We ran r2SCAN on monoclinic Pd<sub>5</sub>Te (C2/m) and found that its α²F-weighted log-average phonon energy from r2SCAN is 11.2 meV and its twice the first moment of the Eliashberg function α²F(ω) in r2SCAN is 50 meV².

When tetragonal Hf<sub>2</sub>TiNbGa<sub>2</sub> (P-4m2) is calculated with r2SCAN, the α²F-weighted log-average phonon energy from r2SCAN is 14.8 meV, the defect-free London length λ<sub>L</sub> with the r2SCAN functional is 60 nm, the intrinsic coherence length ξ<sub>0</sub> from r²SCAN is 229 nm, the spread of SC gap Δ(k) over the FS, r2SCAN is 53 % and the twice the first moment of the Eliashberg function α²F(ω) in r2SCAN is 189 meV².

When Nb2Mn (I4/mmm) is calculated with r2SCAN, the α²F-weighted log-average phonon energy from r2SCAN is 21.3 meV and the twice the first moment of the Eliashberg function α²F(ω) in r2SCAN is 148 meV².

We ran r2SCAN on monoclinic Pd<sub>5</sub>Ge (C2/m) and found that its α²F-weighted log-average phonon energy from r2SCAN is 12.7 meV and its twice the first moment of the Eliashberg function α²F(ω) in r2SCAN is 49 meV².